First-principles data

formula & symmetry & method & formation energy [eV per atom] \\
\hline
Zr$_{5}$TiN$_{6}$ & P-3m1, trigonal & SevenNet-l3i5 (machine-learned potential) & -1.70 \\